Calculated properties

Crystal  Case  Functional  q(Rh) (Hirshfeld, product) [e]
gas-phase SiHCl₃ activation by RhH(CO)₃ through oxidative addition to yield RhH₂(SiCl₃)(CO)₃  -  ωB97X-D3(BJ)  0.17
gas-phase oxidative addition Rh(C2H4)(acac) + N2H4 → Rh(C2H4)(acac)(NH2)2  acac: acetylacetonate  ωB97X-D3(BJ)  0.52